Computed values

| crystal | system | functional | remark | most-stable-site segregation energy, bulk NiAl same-site reference, negative when bound [eV] |
|---|---|---|---|---|
| Mn substituting for Ni at the Σ3 (112)[1-10] symmetric tilt grain boundary in CsCl-type NiAl | 1.24 solute atoms/nm² | r²SCAN | not checked against measurements | -0.33 |